formula, space group, functional, remark, ΔHf [eV atom⁻¹]
trigonal Cr₄TiSe₈, "P-3m1, trigonal", LDA, doubtful: it includes the strain energy of another functional's geometry, -0.54
FeIr2Ge, Fm-3m, SevenNet-0 (machine-learned potential), -, -0.14
orthorhombic Co₂Cu₄AgPt, "Pmm2, orthorhombic", r²SCAN, doubtful: it includes the strain energy of another functional's geometry, 0.11
tetragonal CaPb₄S₅, "I4/m, tetragonal", TM, -, -0.93
orthorhombic NbPt, "Pnma, orthorhombic", PBEsol, -, -0.57
Cd5ZnS5Te, P3m1, PBEsol, -, -0.56
tetragonal Cs₂PbCl₅Br, "I4mm, tetragonal", HSE06, -, -1.39
monoclinic Pt₄AgPdSi₂, "Cm, monoclinic", PBEsol, -, -0.45
Zr4HfCrN6, C2/m, WC, doubtful: it includes the strain energy of another functional's geometry, -1.65
orthorhombic RePd₅, "Cmmm, orthorhombic", MACE-MPA-0 (machine-learned potential), -, 0.07
trigonal BaScP₂O₈, "P-3m1, trigonal", HSE06, doubtful: it includes the strain energy of another functional's geometry, -2.72
tetragonal BaMg₂GaO₄F, "I4/mcm, tetragonal", PBEsol+D3(BJ), doubtful: it includes the strain energy of another functional's geometry, -2.72